| Formula | Method | Remark | Si_Mo–V_Mo pair migration barrier along [1̄11] [eV] | Si_Mo–V_Mo pair migration barrier along [25̄7] [eV] | Migration energy of the Si interstitial or interstitialcy along [1̄11] [eV] | Migration energy of the Si interstitial or interstitialcy along [25̄7] [eV] |
|---|---|---|---|---|---|---|
| Si GB diffusion, Σ13 (431)[1̄11] symmetric tilt boundary in bcc Mo | DFT (PBEsol) | the same calculation in r2SCAN missed its lab check | 1.03 | 1.46 | 0.75 | 2.55 |